- MoO3 (molybdic anhydride) (P63/m), Ta substituting for Mo: DD-RSH-CAM transition level above valence band (+2/+1) 2.55 eV, transition level below conduction band (+2/+1) 3.48 eV, transition level above valence band (+1/0) 2.95 eV, transition level below conduction band (+1/0) 3.08 eV, transition level above valence band (0/-1) 3.59 eV, transition level below conduction band (0/-1) 2.44 eV
- RhTe6I3 (R-3c), Se substituting for I, in equilibrium with the host's decomposition products: r2SCAN+rVV10 with HSE06 band edges (remark: further charges may be stable) formation energy with Fermi level at valence band top (charge 0) 0.68 eV, formation energy with Fermi level at valence band top (charge -1) 1.07 eV
- ZrS3 (zirconium trisulphide) (P21/m), (101) slab, S termination above ZrS, S and S: r2SCAN+rVV10 tensile surface stress averaged over directions 0.3 N/m
- SrHfO3 (Cmcm): r²SCAN energy of formation -3.65 eV per atom [experimental value: SrHfO3 (monoclinic): formation enthalpy -1783.6 kJ/mol, or -3.6972 eV/atom (298 K)]